Calculated properties

Calculations on orthorhombic ordered Ta0.5Nb0.5Pt (space group Cmmm, orthorhombic) with DFT (r2SCAN) yield a density of states at the Fermi energy including spin-orbit interaction of 0.53 per eV per atom and a cohesion energy calculated with SO coupling of 6.74 eV atom⁻¹. With r2SCAN+rVV10, we obtain for monoclinic C7H6O3S (space group P2_1/c, monoclinic) an energy separation between the two highest valence bands of 0.00 eV. Calculations on the 119Sn Mössbauer spectrum of trigonal bismuth tin telluride (Bi2Sn2Te5) (space group P-3m1, trigonal) with r2SCAN+rVV10 yield a δIS (Sn, rel. to CaSnO3 or SnO2) of 3.51 mm/s, a ΔEQ(Sn) of -0.02 mm/s, a principal EFG component Vzz at the Sn site of 0.26 ×10²¹ V/m² and a ηQ(Sn) of 0.00. Calculations on monoclinic rubidium plutonium zirconium selenide (Rb2Pu2ZrSe6) (space group C2/m, monoclinic) with r2SCAN+rVV10 yield a b-axis electron effective mass of 2.6 m_0 and an electron effective mass along a of 6.0 m_0.